Calculated properties

formula	symmetry	theory	density of states within about 0.2 eV of the Fermi level [states/eV per atom]	mean Fermi velocity [10⁵ m/s]	spin polarisation near the Fermi level [%]	largest spin moment on one atom [μB]
NbCoGa2	P4/mmm	r2SCAN	0.393	5.077	-2.27	0.804